Calculated properties

Within DFT-r2SCAN, Cd2O(OH)2 in P-3m1 is found to have a calculated band-gap energy of 1.3 eV. Within r2SCAN+rVV10, MnSbS2Cl in Pnma, No. 62 is found to have a DOS effective mass of electrons m_de of 0.97 m₀, a minimum directional electron effective mass of 0.23 m₀, a m*_e along the heaviest axis of 2.48 m₀, a vertical energy gap from the conduction band edge to the next band up of 0.19 eV, a m*_DOS,h of 3.44 m₀ and a minimum eigenvalue of the hole effective-mass tensor of 1.82 m₀. Hf2CSe MAX phase was studied in DFT-r2SCAN, where its net spin moment equals 0.0 μ_B/atom. ordered Sr0.5Ca0.5Au in Fm-3m, No. 225 was studied in DFT-r2SCAN, where its formation energy per atom equals -0.8 eV per atom. Within a learned potential, quasi-harmonic to first order, on a structure that the potential relaxed and DFT didn't, Zr5CdBi3 in P63/mcm is found to have an α_L (directional avg., 300 K, ML potential) of 10.5 ppm/K, a mean linear thermal expansion coefficient from 300 to 1000 K predicted by a machine-learning potential of 10.7 ppm/K, a MLIP-predicted mode-averaged Gruneisen parameter at T = 300 K of 1.91, a (∂P/∂T)_V at 300 K from a machine-learned interatomic potential of 3.42 MPa/K, a lattice thermal expansion coefficient (1/a)(da/dT) at 300 K with an ML potential of 10.9 ppm/K and a linear thermal expansivity parallel to b at T = 300 K (machine-learned force field) of 10.9 ppm/K. cubic ZrV2O7 in Pa-3, No. 205 was studied in HSE06, of the electrons alone, at long wavelengths, where its refractive index (RI) equals 1.877 and its birefringence δ equals 0.000. hafnium cobalt germanide (HfCo2Ge2) in I4/mmm, No. 139 was studied in DFT-r2SCAN, where its net spin moment equals 0.0 μ_B/atom. Within DFT-r2SCAN, NaCu4P2 in R-3m is found to have a shear modulus μ of 31 GPa and a Young modulus of 82 GPa.